Formula, System, Theory, Remark, Thermodynamic transition level ε(+4/+3) relative to the 4H-SiC valence band maximum [eV], "+4/+3 charge-transition level with respect to the 4H-SiC CBM, positive below it [eV]", "Trap energy ET − EV for the +4/+3 transition, with respect to the a-SiO2 valence band [eV]", (+4/+3) charge transition level below the CBM of amorphous SiO2 [eV], Thermodynamic transition level ε(+3/+2) relative to the 4H-SiC valence band maximum [eV], "+3/+2 charge-transition level with respect to the 4H-SiC CBM, positive below it [eV]"
Si-for-C substitution in the near-interface region of the SiO2/4H-SiC(11-20) stack, "3.7 Å inside the 4H-SiC as measured from interface 2, site with 4 bonds to Si", HSE, one site in one model; includes a wider rearrangement of the stack; not converged with the cell's size; its depth differs with its charge; this method missed its lab check, 0.80, 2.34, 2.92, 4.55, 0.85, 2.29